DFT (LDA) gives the (100) surface plane of Si$_2$CGe (Pmn2$_1$, #31) (film thickness 8.4 Å) a valence band maximum below the vacuum level of 5.0 eV.
PBE+D3(BJ) gives a two-dimensional crystal of HfSSe (P6$_3$mc, #186) (2-layer-thick film) (remark: doubtful) a valence band maximum below the vacuum level of 6.3 eV.